With r²SCAN+rVV10, we obtain for a gain peak (mostly the O-H stretch of OH bonded to Si) in the infrared difference spectrum (after less before, reacting groups only, field normal to the surface, 20 cm-1 line width) of the step O-H* + SiMe3(NMe2) → O-SiMe3* + HNMe2 on Si(111) with each topmost Si atom capped by a single OH group (1.2 nm² supercell) (remark: an idealized termination; the product may have lower forms) a harmonic wavenumber of 3754 cm-1. Calculations on Re incorporated on the Sn sublattice in rutile SnO2 (spin magnetic moments of 2 and 3 μB in charge states +1 and 0, respectively) with HSE06 + one-dimensional multiphonon theory (remark: other routes probably dominate; depends on where the coupling is taken; such values missed their lab check badly, and real capture can be far faster) yield a direct multiphonon capture cross-section at 300 K (electron capture at charge +1) of 4.8e-19 cm², a direct multiphonon capture cross-section at 150 K (electron capture at charge +1) of 6.2e-19 cm², a direct multiphonon capture cross-section at 450 K (electron capture at charge +1) of 4.8e-19 cm², a direct multiphonon capture coefficient at 300 K (electron capture at charge +1) of 1.2e-11 cm³/s and an activation energy of the capture cross-section near 300 K (electron capture at charge +1) of 0.00 eV. Calculations on the reaction NiCl2(g) + 3 SiH2I2(g) → NiSi(s) + 1/2 SiCl4(g) + 3/2 SiI4(g) + 3 H2(g) with optB88-vdW//rev-vdW-DF2 (remark: this method missed its lab check, putting depositions too far uphill) yield an electronic reaction energy of -3.94 eV, a reaction free energy with each gas at 1 bar (200 °C) of -3.93 eV, a reaction free energy with each gas at 1 bar (300 °C) of -3.92 eV and a reaction free energy with each gas at 1 bar (400 °C) of -3.91 eV. Calculations on the gas-phase proton-transfer reaction SiF(CH3)3 + HF → SiF2(CH3)2 + CH4 with r²SCAN-D4//ωB97X-D3(BJ) (remark: the same calculation in ωB97M-V missed its lab check on activation energies) yield an activation enthalpy at 298 K (from separated reactants, singlet path) of 102.9 kJ/mol.